a free-standing (100) film of 2 cation layers cut from body-centred tetragonal (P42/mnm) ZnO, indexed on a 5.5 × 5.5 × 3.3 Å cell, bare
functional: r²SCAN+rVV10
remark: not checked against measurements; the k-mesh can miss a band edge
ionization energy averaged over both surfaces: 5.49 eV
electron affinity averaged over both surfaces: 3.70 eV
theoretical band gap (counting any surface states): 1.8 eV

a free-standing (01-12) film of 6 cation layers cut from α (corundum, R-3c) Al2O3, indexed on a 4.8 × 4.8 × 13.0 Å cell, bare
functional: r²SCAN+rVV10
remark: not checked against measurements; the k-mesh can miss a band edge
ionization energy averaged over both surfaces: 6.56 eV
electron affinity averaged over both surfaces: 1.79 eV
theoretical band gap (counting any surface states): 4.8 eV

freestanding Hf<sub>0.5</sub>Zr<sub>0.5</sub>O<sub>2</sub> membrane with (100) faces and 6 cation layers, derived from the monoclinic P21/c polymorph, Hf and Zr in alternate planes, at +3% biaxial strain, bare
functional: r²SCAN+rVV10
remark: not checked against measurements; the k-mesh can miss a band edge
ionization energy averaged over both surfaces: 7.58 eV
electron affinity averaged over both surfaces: 3.68 eV
theoretical band gap (counting any surface states): 3.9 eV

a free-standing (100) film of 8 cation layers cut from tetragonal (P42/nmc) ZrO2, indexed on a 3.6 × 3.6 × 5.2 Å cell, with 1 HCl taken up on each face per 37 Å² cell
functional: r²SCAN+rVV10
remark: not checked against measurements; sensitive to the arrangement of H; the k-mesh can miss a band edge
ionization energy averaged over both surfaces: 8.04 eV
electron affinity averaged over both surfaces: 3.58 eV
theoretical band gap (counting any surface states): 4.5 eV

isolated slab of 10 cation layers cleaved from bulk rutile GeO<sub>2</sub> (P42/mnm) along the (001) plane, bare
functional: one-shot HSE06 on r²SCAN+rVV10 orbitals and geometries
remark: not checked against measurements; the k-mesh can miss a band edge
ionization energy averaged over both surfaces: 8.09 eV
electron affinity averaged over both surfaces: 5.49 eV
theoretical band gap (counting any surface states): 2.6 eV

freestanding HfO<sub>2</sub> membrane with (100) faces and 6 cation layers, derived from the monoclinic P21/c polymorph, in-plane lattice relaxed, with areas as cut, bare
functional: one-shot HSE06 on r²SCAN+rVV10 orbitals and geometries
remark: this method missed its lab check; the k-mesh can miss a band edge
ionization energy from the bulk VBM averaged over both surfaces: 8.68 eV

unsupported (100) nanosheet of 8 cation layers taken from cubic rock-salt MgO (Fm-3m), 2×2 cell, with 2 HCl taken up on each face per 35 Å² cell
functional: one-shot HSE06 on r²SCAN+rVV10 orbitals and geometries
remark: this method missed its lab check; sensitive to the arrangement of H; the k-mesh can miss a band edge
bulk-based ionization potential (IP) of the surface with higher E<sub>vac</sub>: 10.52 eV
IE from the bulk valence band edge (lower-E<sub>vac</sub> face): 8.88 eV

isolated TiO<sub>2</sub>(101) slab of 4 cation layers cleaved from bulk anatase (I41/amd), 2×1 cell, with 2 H2O taken up on each face per 39 Å² cell
functional: one-shot HSE06 on r²SCAN+rVV10 orbitals and geometries
remark: not checked against measurements; sensitive to the arrangement of H; the k-mesh can miss a band edge
ionization energy averaged over both surfaces: 7.28 eV

substrate-free HfO<sub>2</sub> film with a thickness of 6 cation layers, cut parallel to the (001) plane of the polar Pca21 crystal, polar axis c, 1×2 cell, with 2 × (OH⁻ added on the positive face and H⁺ added on the negative face), doped with 2 Dy for Hf and 1 O vacancy per 52 Å² cell, dopants in the middle layers
functional: one-shot HSE06 on r²SCAN+rVV10 orbitals and geometries
remark: not checked against measurements; the doped film is only metastable; sensitive to the arrangement of H; the k-mesh can miss a band edge; 4f levels left out
ionization energy I at the face with positive polarization charge: 7.41 eV
ionization energy of the negative polar surface: 7.81 eV
electron affinity (EA) on the face with positive polarisation charge: 1.99 eV
electron affinity of the negative polar surface: 2.38 eV
theoretical band gap (counting any surface states): 5.4 eV

unsupported w-GaN(10-10) film (P6_3mc, 6 cation layers), 2×1 cell, with 2 H2O taken up on each face per 33 Å² cell
functional: one-shot HSE06 on r²SCAN+rVV10 orbitals and geometries
remark: this method missed its lab check; sensitive to the arrangement of H; the k-mesh can miss a band edge
ionization energy from the bulk VBM averaged over both surfaces: 6.98 eV

a free-standing (101) film of 6 cation layers cut from tetragonal (P42/nmc) Hf0.5Zr0.5O2, indexed on a 3.6 × 3.6 × 5.2 Å cell, Hf and Zr in alternate planes, bare, doped with 1 Ge for Hf per 45 Å² cell, dopants in the middle layers
functional: r²SCAN+rVV10
remark: not checked against measurements; the k-mesh can miss a band edge
higher of the two faces' vacuum levels minus the valence band edge energy: 7.17 eV
IP (surface with the lower vacuum level): 7.12 eV
depth of the conduction band minimum below the higher of the two surface vacuum levels: 3.04 eV
EA (lower-vacuum-level face): 2.99 eV
theoretical band gap (counting any surface states): 4.1 eV

freestanding HfO<sub>2</sub> membrane with (-111) faces and 6 cation layers, derived from the monoclinic P21/c polymorph, bare, doped with 1 Si for Hf per 44 Å² cell, dopants in the middle layers
functional: r²SCAN+rVV10
remark: not checked against measurements; the k-mesh can miss a band edge
higher of the two faces' vacuum levels minus the valence band edge energy: 6.87 eV
IP (surface with the lower vacuum level): 6.80 eV
depth of the conduction band minimum below the higher of the two surface vacuum levels: 2.60 eV
EA (lower-vacuum-level face): 2.52 eV
theoretical band gap (counting any surface states): 4.3 eV